TaB (Cmcm)
functional: r2SCAN
calculated density: 14.18 g/cm^3
energy of cohesion: 7.96 eV atom⁻¹
DOS at the Fermi level: 0.204 per eV per atom
lab value: density = 14.19 g/cm³ (orthorhombic, theoretical density)

monoclinic ordered Cd₀.₅Zn₀.₅Te₀.₇₅Se₀.₂₅ (C2, No. 5)
functional: r2SCAN+rVV10
calculated density: 5.73 g/cm^3
decomposition energy (negative if stable): 23 meV/atom
energy of cohesion: 2.61 eV atom⁻¹

rhombohedral Ni9 Sc1 U2 (R3m, No. 160), no spin
functional: r2SCAN
calculated density: 10.99 g/cm^3
energy of cohesion: 4.98 eV atom⁻¹
DOS at the Fermi level: 1.122 per eV per atom

CaC12 (P6/mmm)
functional: r2SCAN+rVV10
calculated density: 2.48 g/cm^3
decomposition energy (negative if stable): 28 meV/atom
energy of cohesion: 7.32 eV atom⁻¹
DOS at the Fermi level: 0.19 per eV per atom

Cu2ZnSiTe4 (I-4)
functional: r2SCAN
calculated density: 5.71 g/cm^3
decomposition energy (negative if stable): 9 meV/atom
energy of cohesion: 3.11 eV atom⁻¹
lab value: Cu2ZnSiTe4 (stannite, I-42m): density = 5.77 g/cm³ (300 K, X-ray)

rhombohedral N8 Ti5 Y3 (R3̄m, No. 166)
functional: r2SCAN
calculated density: 5.73 g/cm^3
decomposition energy (negative if stable): 144 meV/atom
energy of cohesion: 6.44 eV atom⁻¹
DOS at the Fermi level: 0.35 per eV per atom

tetragonal Au1 In3 P2 Te2 (P4̄m2, No. 115)
functional: r2SCAN+rVV10
calculated density: 6.15 g/cm^3
decomposition energy (negative if stable): 66 meV/atom
energy of cohesion: 3.25 eV atom⁻¹

Sc12Ni5Pb (Immm)
functional: r2SCAN
calculated density: 4.84 g/cm^3
decomposition energy (negative if stable): -17 meV/atom
energy of cohesion: 4.52 eV atom⁻¹
DOS at the Fermi level: 0.89 per eV per atom